Computed values

amorphous Si35Sr24Ti22Al19 oxide; r2SCAN with HSE06's shift (remark: a learned potential made the glass); calculated optical band gap Eg from the Tauc plot: 4.60 eV; index of refraction at 633 nm: 1.734
amorphous Al-Ta-O (cation ratio Al:Ta = 83:17); r2SCAN with HSE06's shift (remark: a learned potential made the glass); calculated optical band gap Eg from the Tauc plot: 4.91 eV; index of refraction at 633 nm: 1.780